derived from the study of a defect (r2SCAN, against HSE06's band edges), and from the study of self-trapping (r2SCAN, with the carrier's self-interaction removed) gives In2Si2O7 (C2/m, No. 12) an energy cost of replacing a hole with a proton of -1.26 eV. derived from the study of a defect (r2SCAN, against HSE06's band edges), and from the study of self-trapping (r2SCAN, with the carrier's self-interaction removed) predicts that ordered Hf0.5Ti0.5O2 (Pca21, No. 29) has an energy cost of replacing a hole with a proton of -1.53 eV. derived from the study of a defect (r2SCAN, against HSE06's band edges), and from the study of self-trapping (r2SCAN, with the carrier's self-interaction removed) gives H_i in CaGa2O4 (P21/c, No. 14) an energy cost of replacing a hole with a proton of -1.02 eV. derived from the study of a defect (r2SCAN, against HSE06's band edges), and from the study of self-trapping (r2SCAN, with the carrier's self-interaction removed) predicts that KAl3O5 (P212121, No. 19) has an energy cost of replacing a hole with a proton of -1.22 eV.